DFT results

Calculations on calcium impurity atoms dissolved in NbAl3 [No. 139] (rich limits from the elemental reference phases or the onset of spontaneous vacancy formation, neglecting secondary compound phases) with r2SCAN meta-GGA (remark: this method missed its lab check) yield a Nb-rich equilibrium activation enthalpy of diffusion via V_Al, with its most stable site as the zero of energy of 3.30 eV and an activation energy for Al-vacancy-mediated diffusion at equilibrium under Al-rich conditions, referenced to the most stable site of 5.68 eV.
Calculations on dissolved Nb in AuAl2 [Fm-3m] (rich limits set by the pure elements or spontaneous vacancies, ignoring other compounds) with PBEsol on r2SCAN geometries (remark: the same calculation in r2SCAN missed its lab check) yield an Au-rich equilibrium activation enthalpy of diffusion via V_Al, with its most stable site as the zero of energy of 2.18 eV and an activation energy for Al-vacancy-mediated diffusion at equilibrium under Al-rich conditions, referenced to the most stable site of 2.86 eV.
With PBEsol on r2SCAN geometries, we obtain for rhodium impurity atoms dissolved in PtAl2 [No. 225] (rich limits from the elemental reference phases or the onset of spontaneous vacancy formation, neglecting secondary compound phases) (remark: the same calculation in r2SCAN missed its lab check) a Pt-rich equilibrium activation enthalpy of diffusion via V_Al, with its most stable site as the zero of energy of 2.34 eV and an activation energy for Al-vacancy-mediated diffusion at equilibrium under Al-rich conditions, referenced to the most stable site of 6.88 eV.
Calculations on iridium impurity atoms dissolved in RhAl [No. 221] (rich limits from the elemental reference phases or the onset of spontaneous vacancy formation, neglecting secondary compound phases) with optB86b-vdW on r2SCAN geometries (remark: the same calculation in r2SCAN missed its lab check; this route is in doubt) yield a Rh-rich equilibrium activation enthalpy of diffusion via V_Al, with its most stable site as the zero of energy of 2.84 eV and an activation energy for Al-vacancy-mediated diffusion at equilibrium under Al-rich conditions, referenced to the most stable site of 8.03 eV.
Calculations on yttrium impurity atoms dissolved in Al3Sc [No. 221] (rich limits from the elemental reference phases or the onset of spontaneous vacancy formation, neglecting secondary compound phases) with RPBE on r2SCAN geometries (remark: the same calculation in r2SCAN missed its lab check; this route is in doubt) yield an activation energy for Al-vacancy-mediated diffusion at equilibrium under Al-rich conditions, referenced to the most stable site of 5.35 eV and a Sc-rich equilibrium activation enthalpy of diffusion via V_Al, with its most stable site as the zero of energy of 2.44 eV.
Calculations on iron impurity atoms dissolved in ScAl [No. 221] (rich limits from the elemental reference phases or the onset of spontaneous vacancy formation, neglecting secondary compound phases) with r2SCAN meta-GGA (remark: this method missed its lab check; this route is in doubt) yield a Sc-rich equilibrium activation enthalpy of diffusion via V_Al, with its most stable site as the zero of energy of 3.26 eV and an activation energy for Al-vacancy-mediated diffusion at equilibrium under Al-rich conditions, referenced to the most stable site of 4.42 eV.